{"formula": "tetragonal P42/nmc phase of ZrO2 with 6.25% Ge on cation sites, the dopants filling neighbouring cation planes one after another, planes normal to the polar phase's c axis", "case": "stress-free, Zr30Ge2O64 cell", "xc": "r2SCAN+rVV10", "remark": "not checked against measurements", "calculated electronic band gap (counting any defect levels) [eV]": 4.6}
{"formula": "gaseous Rh(PH3)", "case": "name: (phosphine)rhodium", "xc": "PBE0-D3(BJ)//ωB97X-D3(BJ)", "remark": "not checked against measurements", "IP_vert [eV]": 6.96, "adiabatic ionization energy (AIE) [eV]": 6.80, "vertical first electron affinity [eV]": 0.30}
{"formula": "the gas-phase dissociation SnCl2 → SnCl + Cl", "xc": "r2SCAN-D4//ωB97X-D3(BJ)", "remark": "not checked against measurements", "BDE(0 K) [eV]": 3.97}
{"formula": "diamond cubic Si", "sg": "Fd-3m", "case": "B on Si's site next to Pt on Si's site, charge 0, spin 1/2, about C3v symmetry, nucleus: Si with 4 Si at 2.35 to 2.40 Å, 3.64 Å from the atom with the most spin, mean of 3 alike", "xc": "r2SCAN on HSE06 geometries", "spin density integrated over the atom's Voronoi cell [electrons]": 0.042}
{"formula": "clean anatase TiO2(101) surface", "case": "ordered monolayer of the alcohol C12H26O (R-OH → RO* + H*, R = dodecyl, H* on a surface anion), 3.45 molecules per nm², 2 per cell", "xc": "optB88-vdW on rev-vdW-DF2 geometries", "remark": "not checked against measurements; protons moved, so the layer isn't quite the equation's product", "reaction energy per molecule relative to the uncoated surface and gas-phase molecules (negative = favorable) [eV]": -2.35}
{"formula": "gaseous GeCl2(NEt2)", "case": "name: dichloro(diethylamido)germanium", "xc": "ωB97M-V without VV10//ωB97X-D3(BJ)", "dipole moment μ [D]": 3.86}
{"formula": "single Cs atom on free-standing monolayer 1H-WS2 with a single W vacancy", "case": "at the transition state for passing through", "xc": "r2SCAN+rVV10", "perpendicular distance from the mid-plane of the sheet [Å]": 0.00, "Bader charge of Cs [e]": 0.63, "Hirshfeld-partitioned spin magnetization on Cs [μB]": 0.05, "total spin moment of the cell [μB]": 1, "r_min(Cs–S) [Å]": 2.89, "r_min(Cs–W) [Å]": 3.28}
{"formula": "gas-phase reaction IrH(CO)4 → IrH(CO)3 + CO", "xc": "RPBE//PBE0-D3(BJ)", "remark": "not checked against measurements", "reaction enthalpy at 298 K [kJ mol⁻¹]": 89.7}
{"formula": "amorphous SiO2 with one OH group to six Si (modelled as Si36O75H6)", "case": "reaction Si-O + NH3 → Si-NH2 + H-O of one molecule with one Si-O bond, at one 1.64 Å bond picked for a low transition state, with the attacked Si bonded to 4 O, and the leaving O to 2 Si at an angle of 120° to the bond, in the product", "xc": "r2SCAN+rVV10", "remark": "the glass is a bond-switching model", "internuclear distance r between the attacked silicon and the leaving oxygen [Å]": 3.15, "Si–N distance (attacked atom to the molecule's N) [Å]": 1.71, "d(N_molecule–H_transferred) [Å]": 1.62, "distance of the transferred hydrogen atom from the leaving oxygen atom [Å]": 1.01}
{"formula": "HF/m-WO3(001) (clean surface)", "case": "coverage 0.92 per nm², intact", "xc": "r2SCAN+rVV10", "remark": "not checked against measurements", "adsorption energy E_ads (negative = exothermic) [eV]": -0.85}
{"formula": "monoclinic ZrO2", "sg": "P21/c", "case": "Rh on Zr's site, net spin 0 μB at charge -1 and 1 μB at charge -2", "xc": "r2SCAN", "remark": "one charge is never the lowest (negative U); the carrier changes its orbital on the way; from an extrapolated curve; such barriers missed their lab check, and real ones can be far lower", "ΔE_b for electron capture, q = -1 (classical, from potential energy curves along the configuration coordinate) [eV]": 0.02}
{"formula": "Sc-substituted polar orthorhombic ZrO2 with Sc on 6.25% of cation sites and 1.56% of the O sites vacant to compensate it", "case": "(001) film at 0% biaxial strain, one quasi-random Zr30Sc2O63 cell, single domain, axis 1 the long one and 3 along the polarization as counted from fluorite", "xc": "PBEsol", "remark": "not checked against measurements", "e33 [C/m2]": -1.36, "e31 [C/m2]": -1.28, "e32 [C/m2]": -1.63, "e15 [C/m2]": -0.21, "e24 [C/m2]": 0.75}
{"formula": "two-atom system of uncharged Ar and Co in free space", "case": "lowest electronic state found, relative to the separate atoms", "xc": "scalar-relativistic MP2", "remark": "not checked against measurements; less sure, as one determinant describes the pair poorly; far from CCSD(T), as second order isn't enough", "interatomic potential energy U(r) at r = 1.5 Å [eV]": 6.783}
{"formula": "reaction Ir(C2H4)(Cp)* → Ir(C2H4)* + (Cp)* on Ir(111)", "xc": "harmonic transition-state theory on RPBE//rev-vdW-DF2", "remark": "the barrier may be far too high, as the path may not begin at the reactant's lowest pose; DFT didn't follow the whole path", "log10 of the rate constant of the forward reaction in s⁻¹ at 200 °C": 6.0, "log10 of the rate constant of the forward reaction in s⁻¹ at 300 °C": 7.2, "log10 of the rate constant of the forward reaction in s⁻¹ at 400 °C": 8.1, "log10 k_b (s⁻¹ per site, unit coverages) at 300 °C": 1.7}
{"formula": "solid Ni(C8H16N3S2)2 (C8H16N3S2 has SMILES CCN(CC)C([S-])=NC(=S)N(C)C)", "case": "molecular crystal, space group P21/c, 2 formula units per primitive cell", "xc": "r2SCAN-D4//rev-vdW-DF2", "remark": "the same calculation in rev-vdW-DF2 missed its lab check on differences between like compounds", "static-lattice sublimation energy [kJ mol⁻¹]": 207.0, "sublimation enthalpy at 298 K from the static energy with a −2RT correction [kJ mol⁻¹]": 202.1, "van der Waals (D4) contribution to the static-lattice sublimation energy [kJ mol⁻¹]": 121.5}
{"formula": "glassy InGaZnO4", "case": "In atom (neighbours O at 2.13, 2.16, 2.17, 2.23, 2.26 and 2.36 Å; nearest metal Zn at 3.14 Å; 3.94 Å from the defect) at an O vacancy (charge +1; the missing O was bonded to 2 Ga and 1 Zn; nearest metals Ga at 1.7 Å, Ga at 1.8 Å, Zn at 2.0 Å, In at 3.7 Å and Zn at 3.8 Å)", "xc": "HSE06 on r2SCAN geometries", "remark": "a learned potential made the glass; this form is never the stable one in HSE06", "integrated s spin density within the atom's PAW sphere [electrons]": 0.010, "spin-up minus spin-down p occupancy of the atom's PAW sphere [electrons]": 0.007, "d-orbital spin population in the atom's PAW sphere [electrons]": 0.003}
{"formula": "rearranged form of amorphous Al2O3 with OH, after replacing 5.4 OH per nm² by Cl", "case": "removal of one surface atom as AlCl3(g), 1.11 nm² cell", "xc": "HSE06//r2SCAN+rVV10", "remark": "not checked against measurements; a rebuilt layer, which a real surface needn't reach; an upper bound; one patch of a glass that a learned potential made", "E_removal (easiest site found, any ligands from the surface) [eV]": 4.43}
{"formula": "amorphous Si3N4 with 4.3 NH2 and 4.3 NH per nm²", "case": "reaction N-H* + Ru(EtCp)2 → N-Ru(EtCp)* + EtCpH (Ru(EtCp)2 = bis(ethylcyclopentadienyl)ruthenium) at a full inhibitor layer of dichlorodimethylsilane (bound by SiMe2Cl2 + H* → SiC2H6Cl* + HCl; 2.6 per nm²), 1.16 nm² cell", "xc": "r2SCAN+rVV10", "remark": "not checked against measurements; its edge-sharing tetrahedra may be unusually reactive; one patch of a glass that a learned potential made; the slab has a lower form", "final-state energy with products adsorbed, relative to reactants at infinite separation [eV]": 3.06}
{"formula": "bare Cu(111)", "case": "reaction Hf(NEtMe)4 → Hf(NEtMe)3* + NEtMe* (Hf(NEtMe)4 = tetrakis(ethylmethylamido)hafnium) at a full inhibitor layer of 3-hexyne (bound by hexyne → C6H9* + ½ H2; 2.7 per nm²), 1.48 nm² cell", "xc": "optB88-vdW//r2SCAN+rVV10", "remark": "not checked against measurements", "final-state energy with products adsorbed, relative to reactants at infinite separation [eV]": 0.65}
{"formula": "bare RuAl(110)", "case": "surface Ru atom (bonded to 6 Al and 4 Ru, and to F of the adsorbate; level with the adsorbate-free surface's top heavy atom; one of 3 alike) beside reacted SF4 (split into FS (on Ru), F (on Al) and 2 × F (on Al and Ru)), coverage 1.00 per nm²", "xc": "r2SCAN ΔSCF on r2SCAN+rVV10 geometries", "remark": "its lab check passed, but had no case like this; other products may be lower", "Ru 3d5/2 binding energy shift relative to the substrate peak [eV]": -0.19, "Ru 3d5/2 initial-state shift vs. the substrate line [eV]": -0.06, "final-state contribution to the Ru 3d5/2 core-level shift relative to the substrate peak [eV]": -0.13}
{"formula": "NH3 on Co/Si-terminated CoSi2(110)", "xc": "RPBE//rev-vdW-DF2", "remark": "the same calculation in rev-vdW-DF2 missed its lab check", "E_ads (negative if bound) [eV]": -0.65}
{"formula": "gas-phase dissociative electron attachment e⁻ + MoCl4(OiPr) → MoCl4 + OiPr⁻", "xc": "PBE0-D3(BJ)//ωB97X-D3(BJ)", "remark": "not checked against measurements", "0 K thermochemical threshold energy [eV]": 0.70}
{"formula": "breakup of free TiF3(NH3)⁻ (a cluster of weakly interacting fragments) into the TiF2(NH3)⁻ anion and neutral F", "xc": "ωB97M-V//ωB97X-D3(BJ)", "remark": "not checked against measurements; a ground state's spin is unsure; spin-contaminated", "E_diss at 0 K [eV]": 6.11}
{"formula": "Cl_O in the Ru(0001)/a-SiO2/Ru(0001) stack with 1.1 excess O per nm²", "case": "2.1 Å from the electrode's outer plane at interface 1, at a site bonded to 1 Ru + 1 Si, 10.5×10¹³ per cm²", "xc": "r2SCAN", "remark": "one site in one model; the defect moves or rebonds away from this site; not checked against measurements", "E_form (E_F = electrode Fermi level, μ referenced to molecular Cl2 and O2) [eV]": 1.20}